First-principles data

otherwise H-covered Si(110), band of the bend of SiH bonded to three Si (8 modes per cell) at the reacting site after the step GaCl3(g) → GaCl2* + Cl* (at two bonded surface atoms (bare Si and bare Si)), 1.3 nm² cell by r2SCAN+rVV10 (remark: the product may have lower forms) -> harmonic wavenumber (intensity-weighted mean) 627 cm-1, harmonic wavenumber with D in place of H 470 cm-1
gaseous AlF(NH2)2, name: diamidofluoroaluminium by binary-encounter-Bethe (BEB) theory on G0W0 levels//ωB97X-D3(BJ) (remark: not checked against measurements) -> total electron-impact ionization cross section at 10 eV 0.00302 Å², total electron-impact ionization cross section at 12 eV 0.379 Å², total electron-impact ionization cross section at 15 eV 1.09 Å², total electron-impact ionization cross section at 20 eV 2.96 Å², total electron-impact ionization cross section at 30 eV 5.80 Å², total electron-impact ionization cross section at 50 eV 8.37 Å²
Ti monomer on monolayer WS2 by r2SCAN+rVV10 -> distance to the nearest S atom (at the easiest hop's saddle) 2.46 Å, height above the clean surface's outermost atom (at the easiest hop's saddle) 1.97 Å, Bader charge (at the easiest hop's saddle) 0.70 e, magnitude of its Hirshfeld spin moment (at the easiest hop's saddle) 2.93 μB
fluorinated monoclinic ZrO2(-111), with 18.0 F per nm², reaction Zr(CH3)2* + 2 F* → Zr vacancy + ZrF2(CH3)2(g) at a top Zr atom (originally bonded to 6 F; already out on the surface, 6.4 Å from its lattice site), in a rebuilt form of the surface, 1.33 nm² cell by HSE06-D3(BJ)//r2SCAN+rVV10 (remark: not checked against measurements; includes a rearrangement of the surface; the surface has many rebuilt forms, and lower ones may exist; the surface is metastable, as it has a lower form) -> desorption energy of the etch product 2.14 eV